formula; case; theory; remark; result
amorphous indium-zinc oxide (1:2 In:Zn); Zn atom (bonded to 4 O at 1.90 to 2.02 Å), melt-quench model no. 6, without defects; r²SCAN with semicore states; "such values missed their lab check; a learned potential made the glass"; quadrupole coupling C_Q of ⁶⁷Zn 22.4 MHz
reduced-density amorphous InGaZnO4 (ρ = 4.75 g cm⁻³); "Zn atom (bonded to 4 O; 3.68 Å from the defect) at an O vacancy (charge +2; the missing O was bonded to 2 Ga and 2 Zn; nearest metals Ga at 1.7 Å, Zn at 2.1 Å, Ga at 2.5 Å, Zn at 2.7 Å and Ga at 3.1 Å)"; LAK on r²SCAN geometries; "such values missed their lab check; a learned potential made the glass; includes a lasting rearrangement of the glass; the sign means little, as η is near 1"; quadrupole coupling C_Q of ⁶⁷Zn 16.0 MHz
amorphous indium-zinc oxide (1:5 In:Zn); "Zn atom (bonded to 5 O; 3.30 Å from the defect) at interstitial H (charge -1; as H on metal; nearest metals Zn at 1.7 Å, Zn at 1.7 Å, Zn at 1.7 Å, Zn at 3.3 Å and Zn at 3.4 Å)"; DFT (r2SCAN); "such values missed their lab check; a learned potential made the glass; usually not the lowest form at this charge; the sign means little, as η is near 1"; "quadrupole coupling C_Q of ⁶⁷Zn -7.9 MHz; field-gradient asymmetry η 0.95"
amorphous InGaZnO_x (In/Ga/Zn molar ratio 2/1/3); "Zn atom (bonded to 4 O; 2.46 Å from the defect) at interstitial H (charge -1; as a hydroxyl; nearest metals Zn at 2.5 Å, Zn at 2.5 Å, In at 2.7 Å, Ga at 2.7 Å and Zn at 3.2 Å)"; LAK on r²SCAN geometries; "such values missed their lab check; a learned potential made the glass; it may ionize in a larger cell; metals trap two of the electrons, and in HSE06 such forms are almost never as stable as charge +1"; quadrupole coupling C_Q of ⁶⁷Zn 19.5 MHz
amorphous indium-zinc oxide (1:3 In:Zn); "Zn atom (bonded to 5 O; to 4 O without the defect; 3.69 Å from the defect) at an O vacancy (charge 0; the missing O was bonded to 1 In and 3 Zn; nearest metals Zn at 1.5 Å, Zn at 1.5 Å, In at 2.1 Å, Zn at 2.5 Å and Zn at 3.0 Å)"; HSE06 on r²SCAN geometries; "such values missed their lab check; a learned potential made the glass; it may ionize in a larger cell"; quadrupole coupling C_Q of ⁶⁷Zn -17.9 MHz
amorphous indium-zinc oxide (2:1 In:Zn); "Zn atom (bonded to 4 O; 3.00 Å from the defect) at interstitial H (charge -1; as H on metal; nearest metals In at 1.9 Å, In at 2.0 Å, Zn at 2.5 Å, Zn at 2.8 Å and In at 3.0 Å)"; HSE06 on r²SCAN geometries; "such values missed their lab check; a learned potential made the glass; usually not the lowest form at this charge"; quadrupole coupling C_Q of ⁶⁷Zn 32.8 MHz
amorphous InGaZnO_x (In/Ga/Zn molar ratio 1/3/6); "Zn atom (bonded to 4 O; 3.98 Å from the defect) at an O vacancy holding one H (charge -1; as H on metal; the missing O was bonded to 1 Ga and 3 Zn; nearest metals Zn at 1.9 Å, Zn at 2.0 Å, Ga at 2.1 Å, Zn at 2.7 Å and Ga at 2.8 Å)"; LAK on r²SCAN geometries; "such values missed their lab check; a learned potential made the glass; metals trap two of the electrons, and in HSE06 such forms are almost never as stable as charge +1"; quadrupole coupling C_Q of ⁶⁷Zn -15.3 MHz
amorphous Ga-Zn oxide (Ga:Zn = 1:1); "Zn atom (with a share of the trapped electrons; neighbours O at 2.00, 2.03 and 2.03 Å; nearest metal Ga at 2.36 Å; 2.88 Å from the defect) at interstitial H (charge -1; as a hydroxyl; nearest metals Ga at 2.5 Å, Ga at 2.6 Å, Zn at 2.6 Å, Zn at 2.9 Å and Zn at 3.4 Å)"; DFT (r2SCAN); "such values missed their lab check; a learned potential made the glass; metals trap two of the electrons; includes a lasting rearrangement of the glass"; "quadrupole coupling C_Q of ⁶⁷Zn -16.2 MHz; field-gradient asymmetry η 0.23"
amorphous InGaZnO_x (In/Ga/Zn molar ratio 2/1/2); Zn atom (bonded to 4 O at 1.85 to 2.08 Å), melt-quench model no. 5, without defects; LAK on r²SCAN geometries; "such values missed their lab check; a learned potential made the glass"; quadrupole coupling C_Q of ⁶⁷Zn -30.3 MHz
amorphous InGaZnO_x (In/Ga/Zn molar ratio 1/1/4); "Zn atom (bonded to 4 O; 3.96 Å from the defect) at interstitial H (charge +1; as a hydroxyl; nearest metals Zn at 2.3 Å, Ga at 2.6 Å, Ga at 2.7 Å, In at 2.9 Å and Zn at 2.9 Å)"; HSE06 on r²SCAN geometries; "such values missed their lab check; a learned potential made the glass"; quadrupole coupling C_Q of ⁶⁷Zn -32.5 MHz
amorphous gallium-zinc oxide (1:5 Ga:Zn); Zn atom (bonded to 5 O at 1.96 to 2.37 Å), melt-quench model no. 3, without defects; LAK on r²SCAN geometries; "such values missed their lab check; a learned potential made the glass"; quadrupole coupling C_Q of ⁶⁷Zn -10.6 MHz
amorphous gallium-zinc oxide (5:1 Ga:Zn); "Zn atom (neighbours O at 1.94, 1.99, 2.01, 2.04 and 2.41 Å; nearest metal Ga at 2.77 Å; 3.93 Å from the defect) at interstitial H (charge +1; as a hydroxyl; nearest metals Ga at 2.5 Å, Ga at 2.6 Å, Ga at 2.6 Å, Ga at 2.7 Å and Ga at 3.3 Å)"; LAK on r²SCAN geometries; "such values missed their lab check; a learned potential made the glass; includes a lasting rearrangement of the glass"; "quadrupole coupling C_Q of ⁶⁷Zn -14.6 MHz; field-gradient asymmetry η 0.87"
amorphous gallium-zinc oxide (1:2 Ga:Zn); "Zn atom (bonded to 4 O; 2.54 Å from the defect) at interstitial H (charge -1; as a hydroxyl; nearest metals Zn at 2.2 Å, Zn at 2.4 Å, Zn at 2.4 Å, Zn at 2.5 Å and Zn at 2.6 Å)"; DFT (r2SCAN); "such values missed their lab check; a learned potential made the glass; metals trap two of the electrons, and in HSE06 such forms are almost never as stable as charge +1; includes a lasting rearrangement of the glass"; "quadrupole coupling C_Q of ⁶⁷Zn 36.1 MHz; field-gradient asymmetry η 0.24"
amorphous InGaZnO_x (In/Ga/Zn molar ratio 3/1/2); "Zn atom (bonded to 3 O; to 4 O without the defect; 2.76 Å from the defect) at an O vacancy holding two H (charge 0; as two H on metals; the missing O was bonded to 2 In, 1 Ga and 1 Zn; nearest metals In at 2.0 Å, In at 2.2 Å, Ga at 2.3 Å, Zn at 2.8 Å and Ga at 3.3 Å)"; LAK on r²SCAN geometries; "such values missed their lab check; a learned potential made the glass; includes a lasting rearrangement of the glass"; quadrupole coupling C_Q of ⁶⁷Zn 49.1 MHz
amorphous Ga-Zn oxide (Ga:Zn = 2:1); "Zn atom (bonded to 4 O; 2.39 Å from the defect) at an O vacancy holding one H (charge +1; as H on metal; the missing O was bonded to 2 Ga and 2 Zn; nearest metals Zn at 1.9 Å, Ga at 1.9 Å, Zn at 2.4 Å, Ga at 2.4 Å and Zn at 3.4 Å)"; DFT (r2SCAN); "such values missed their lab check; a learned potential made the glass"; "quadrupole coupling C_Q of ⁶⁷Zn -23.0 MHz; field-gradient asymmetry η 0.80"
amorphous InGaZnO_x (In/Ga/Zn molar ratio 1/3/2); "Zn atom (bonded to 4 O; 3.41 Å from the defect) at interstitial H (charge +1; as a hydroxyl; nearest metals Ga at 2.5 Å, Ga at 2.5 Å, Ga at 3.3 Å, Zn at 3.4 Å and Ga at 3.5 Å)"; DFT (r2SCAN); "such values missed their lab check; a learned potential made the glass"; "quadrupole coupling C_Q of ⁶⁷Zn 25.3 MHz; field-gradient asymmetry η 0.36"
amorphous InGaZnO_x (In/Ga/Zn molar ratio 5/1/6); "Zn atom (bonded to 4 O; 3.81 Å from the defect) at interstitial H (charge -1; as a hydroxyl; nearest metals In at 2.7 Å, Zn at 2.7 Å, Ga at 2.8 Å, Zn at 2.8 Å and Zn at 3.3 Å)"; HSE06 on r²SCAN geometries; "such values missed their lab check; a learned potential made the glass; it may ionize in a larger cell; metals trap two of the electrons, and in HSE06 such forms are almost never as stable as charge +1"; quadrupole coupling C_Q of ⁶⁷Zn 16.3 MHz
amorphous InGaZnO_x (In/Ga/Zn molar ratio 5/1/3); "Zn atom (bonded to 4 O; 3.15 Å from the defect) at an O vacancy holding one H (charge -1; as H on metal; the missing O was bonded to 1 In, 1 Ga and 1 Zn; nearest metals Zn at 1.5 Å, In at 2.1 Å, Ga at 2.5 Å, Zn at 3.3 Å and Zn at 3.4 Å)"; DFT (r2SCAN); "such values missed their lab check; a learned potential made the glass; it may ionize in a larger cell; metals trap two of the electrons, and in HSE06 such forms are almost never as stable as charge +1"; "quadrupole coupling C_Q of ⁶⁷Zn 20.5 MHz; field-gradient asymmetry η 0.82"